Simulation summary

Ba4Ag3Zn (Pmm2)
functional: r2SCAN meta-GGA
free-carrier plasma energy without interband screening: 3.05 eV
minimum unscreened plasma energy over polarizations: 2.16 eV
lowest volume plasmon energy E_p: 7.53 eV
plasmonic figure of merit −ε′/ε″ at 633 nm: 0.88
solar absorptivity of the opaque material: 39 %
visible light transmission (VLT) through a 10 nm film: 50 %

WAl (#227)
functional: r2SCAN meta-GGA
Re(ε) at 633 nm: -5.2
imaginary permittivity ε″ at 633 nm: 30

Sc8GeP3Se4 (R-3m)
functional: r2SCAN meta-GGA
optical reflectivity R at 450 nm: 32 %
optical reflectivity R at 550 nm: 33 %
optical reflectivity R at 633 nm: 34 %
optical reflectivity R at 650 nm: 34 %

Sr2Cu3Zn (#69)
functional: r2SCAN meta-GGA
⟨V_Bader⟩(Sr): 20.3 Å^3
⟨V_Bader⟩(Cu): 24.1 Å^3
⟨V_Bader⟩(Zn): 24.4 Å^3